At the r²SCAN level, an O atom (bonded to 1 In, 1 Ga and 1 Zn; to 2 In, 1 Ga and 1 Zn without the defect; 2.47 Å from the defect) at interstitial H (charge -1; as H on metal; nearest metals In at 1.9 Å, In at 2.2 Å, Ga at 2.6 Å, Ga at 2.6 Å and Zn at 2.8 Å) in amorphous-phase InGaZnO₄ (remark: not checked against measurements; a learned potential made the glass; usually not the lowest form at this charge; without the cell's charged background, about 0.2 eV higher per unit of positive charge; with the core hole its sign may differ) shows an initial-state O 1s binding-energy shift (relative to its element's mean in the defect-free film) of -0.17 eV and an initial-state O 1s binding-energy shift (relative to the same atom without the defect) of -0.34 eV.